First-principles data

compound & case & functional & remark & log10 of the number of barrier crossings per second per free site from the gas at 1 Torr and 400 °C & log10 of the number of barrier crossings per second per free site from the gas at 1 Torr and 600 °C & log10 of the number of barrier crossings per second per free site from the gas at 1 Torr and 800 °C & log10 of the number of barrier crossings per second per free site from the gas at 1 Torr and 1000 °C & log10 of the rate constant (s⁻¹) for reaction from the adsorbed state at 400 °C & log10 of the rate constant (s⁻¹) for reaction from the adsorbed state at 600 °C \\
\hline
(110)-oriented Si with an otherwise H-saturated surface & reaction GeH3SiH3(g) → GeH2SiH3* + H* (dissociative adsorption) at two bonded surface atoms (bare Si and bare Si), simulation cell of area 1.25 nm² & transition-state theory on HSE06-D3(BJ)//r²SCAN+rVV10 & r2SCAN+rVV10 missed its lab check on barriers & 3.2 & 2.8 & 2.6 & 2.5 & 9.9 & 10.5 \\